Simulation summary

1. Rh4TiAl5 (P4/mmm, tetragonal), lattice fixed to that of Rh4CuAl5: rev-vdW-DF2 density of electronic states g(E) within roughly 0.2 eV on either side of the Fermi level 0.307 states/eV per atom
2. Ga3Al5Sb8 (R3m): HLE16 electron effective mass m* 0.05 m_0
3. Ba2NiAgAs2 (P-6m2, hexagonal): r²SCAN density of electronic states g(E) within roughly 0.2 eV on either side of the Fermi level 0.618 states/eV per atom, basal-plane Drude plasma energy ħω_p 3.590 eV, direction-averaged ρλ 31.75 10⁻¹⁶ Ω m², basal-plane ρλ 21.20 10⁻¹⁶ Ω m²
4. BiSbTe5 (Cm, monoclinic), uniaxial strain ε = -1% along [010]: HSE06+D3(BJ) calculated E_gap 0.80 eV